DFT results

At the DFT-PBEsol level, the band of the Si-O stretch of OH bonded to Si (the higher in wavenumber of 2 such; one mode per cell) at the reacting site before the step O-H* + HfCl4 → O-HfCl3* + HCl on OH–Si(111) with one OH on every atop site (cell area 1.2 nm²) (remark: not checked against measurements; an idealized termination) shows a per-cell infrared absorption intensity for light polarized normal to the surface of 300 km/mol.